Compound; Symmetry; Case; experiment; Theory; Remark; Result
CClN; I4mm; -; -; HSE06+D3(BJ); doubtful; hole effective mass (harmonic mean over directions) 1.613 mₑ
NiPdZr4; #97; -; -; DFT-r2SCAN; -; incompressibility 127 GPa
ordered Hg0.75Zn0.25S; #38; atomic ordering with Ima2 symmetry; -; Stillinger-Weber (force field); -; V/N 23.7 Å^3/atom
Pt2CoFe3; #10; -; -; PBEsol+SOC; -; magnetization M 1.77 μB/atom
Pt3Pd4Sn; C2/m; -; -; DFT-PBEsol; without LO-TO splitting; highest Γ-point phonon frequency 203 cm^-1
yttrium fluoride; #194; -; YF3 (Pnma): formation enthalpy -1718.8 kJ/mol (298 K); SevenNet-0 (machine-learned potential); -; formation enthalpy -4.01 eV/atom
AuAgMo16; #12; uniaxial strain ε = -0.8% along [100]; -; DFT-HSE06; -; average DOS within approximately ±0.4 eV of the Fermi level 0.661 states/eV per atom
MgLi2GeS4; #82; -; -; DFT-HSE06; -; computed band gap E_g 4.15 eV
Mg2SSe; I41/amd; -; -; MACE-MPA-0 (machine-learned potential); -; V/N 19.3 Å^3/atom
Zn4MgSeTe4; #160; -; -; DFT-HSE06; -; computed direct gap E_g,dir 1.648 eV
IrTe6Br3; R-3c; +1.5% uniaxial strain along [0001]; -; r2SCAN+rVV10; -; effective mass of electrons 0.36 mₑ
Pd6MnTi; #123; -; -; DFT-r2SCAN; -; "average DOS within approximately ±0.2 eV of the Fermi level 0.737 states/eV per atom; spin polarization near E_F -4.79 %; highest spin moment of any atom 4.188 μB"
Ta3VNi2; Fmm2; -; -; DFT-PBEsol; -; V/N 14.6 Å^3/atom
FeLiSe2; #141; -; -; DFT-PBEsol; -; computed band gap E_g 0.00 eV
AlSc2YC; #123; -; -; MACE-MPA-0 (machine-learned potential); without LO-TO splitting; highest Γ-point phonon frequency 367 cm^-1
TiNiAl3; P3m1; -; -; SevenNet-l3i5 (machine-learned potential); -; formation enthalpy -0.36 eV/atom
carbon ditelluride; #60; ε_biax = +1.6% in the (001) plane; -; rVV10; -; computed direct gap E_g,dir 0.805 eV
AuOs2Y3; #123; -; -; SG4; -; V/N 20.1 Å^3/atom
LaCoAl4; Cmcm; -; -; PBEsol+DMFT; -; "largest persistent d-electron local moment in the paramagnet 0.053 μB; max. d-shell μ_inst 1.329 μB; mass enhancement factor 1.128"
C2HgN2Se2; C2/m; -; -; HSE06+D3; -; "theoretical density 4.216 g/cm³; mean NN distance 1.540 Å; cell length a 11.28 Å; b-axis length 4.189 Å; c-axis lattice parameter 6.890 Å; conventional unit cell angle β 96.52 deg"
PbCrS2; P4/nmm; -; -; DFT-r2SCAN; -; V/N 22.8 Å^3/atom
FeNi; #129; -; -; revTPSS; -; computed band gap E_g 0.00 eV
Ni2Pt5; #139; -; -; HISS; -; computed band gap E_g 0.00 eV
Al3Ir; #194; -; -; HSE03; -; average DOS within approximately ±0.2 eV of the Fermi level 0.188 states/eV per atom